DFT results

Pd5Sn7 (space group I4mm) / PBEsol / volume: 20.6 Å³/atom
SiTe<sub>2</sub> (space group I-42d), +1.6% uniaxial strain along [001] / r²SCANh / calculated smallest direct gap: 2.268 eV
ordered Cd<sub>0.25</sub>Zn<sub>0.75</sub>O (space group Pmm2) / r2SCAN (remark: without LO-TO splitting) / highest zone-center phonon: 542 cm-1
InSnSb (space group F-43m), on the lattice of AgSnSb / PET-OMat-S (machine-learned potential) / lowest optical phonon at the zone centre (negative if imaginary): 116.2 cm⁻¹
ScTi<sub>3</sub> (space group Cmcm) / rev-vdW-DF2 / calculated band gap: 0.00 eV
RaBaSe<sub>2</sub> (space group R-3m), on the lattice of RaSrSe2 / HSE06 / calculated band gap: 2.79 eV
V6Pd2CuAu (space group Amm2), -1% uniaxial strain along [001] / PBEsol (remark: without LO-TO splitting) / highest zone-center phonon: 318 cm-1
Ti<sub>2</sub>TaAu (space group Ama2), on the lattice of Ti2VAu / vdW-DF-cx (remark: doubtful: the average over energy may be far from the value at the Fermi level itself, and can even change the other way) / density of states within about 0.2 eV of the Fermi level: 0.648 states/eV per atom